Calculated properties

With r2SCAN, we obtain for Mg2Rh3Bi [P-3m1] a real part of the dielectric function at 633 nm of 3.1 and an ε2 at 633 nm of 23.